melt-quenched amorphous InGaZnO4 (quench rate 270 K/ps), O atom (neighbours Ga at 1.87 Å (which has 5 O), In at 2.05 Å (5 O), In at 2.14 Å (6 O); 1.94 Å from the defect) at an O vacancy (charge +2; the missing O was bonded to 3 In; nearest metals In at 2.3 Å, In at 2.5 Å, In at 2.7 Å, In at 3.2 Å and Ga at 3.5 Å) / LAK with a full core hole on r2SCAN geometries (remark: such values missed their lab check; a learned potential made the glass) / ΔE_onset (O K-edge XAS, relative to the same atom without the defect): -1.46 eV / defect-induced shift of the same atom's O K-edge absorption centroid: 0.22 eV
amorphous indium gallium zinc oxide with an atomic ratio of In:Ga:Zn = 4:1:1, O atom (of a hydroxyl; neighbours In at 2.19 Å (which has 6 O), In at 2.20 Å (6 O); H at 0.983 Å; 0.98 Å from the defect) at interstitial H (charge +1; as a hydroxyl; nearest metals In at 2.4 Å, In at 2.8 Å, In at 2.8 Å, In at 2.9 Å and Ga at 3.0 Å) / r2SCAN with a full core hole (remark: such values missed their lab check; a learned potential made the glass) / ΔE_onset (O K-edge XAS, relative to the same atom without the defect): 1.90 eV / defect-induced shift of the same atom's O K-edge absorption centroid: 0.87 eV